| compound | symmetry | system | method | remark | result |
|---|---|---|---|---|---|
| 4H-SiC | - | complex of an oxygen dopant on a carbon site and a hydrogen interstitial defect, 4H host, defect of charge +1 at the C site having 4 Si atoms between 1.88 and 1.90 Å away | r2SCAN | such values missed their lab check | ΔEB(C 1s) relative to the perfect crystal (initial state, mean of 2 atoms 2.7 Å from the defect centre) 0.60 eV; initial-state C 1s BE shift vs. pristine bulk (2-atom average, 3.0 Å from defect center, 3rd highest value of 3 site types there) 0.25 eV; carbon 1s initial-state chemical shift in binding energy, referenced to the perfect lattice, for the atom with the 2nd highest value among 3 distinct kinds lying 3.0 Å from the centre of the defect 0.40 eV; initial-state C 1s core-level binding-energy shift relative to the perfect crystal (single atom 3.0 Å from the defect center, highest value among 3 inequivalent sites at that distance) 0.71 eV; ΔEB(C 1s) w.r.t. perfect bulk (initial-state approx., 1 atom, 3.1 Å from defect center) 0.76 eV; initial-state C 1s BE shift vs. pristine bulk (one atom at 3.2 Å from the defect center, lower-valued of 2 distinct environments there) 0.43 eV |
| C | Fd-3m | Al on C's site next to a vacancy of C, charge -3 | r2SCAN | such values missed their lab check | ΔEB(C 1s) relative to the perfect crystal (initial state, mean of 6 atoms 2.0 Å from the defect centre) -4.89 eV; ΔEB(C 1s) relative to the perfect crystal (initial state, mean of 9 atoms 2.7 Å from the defect centre) -2.55 eV |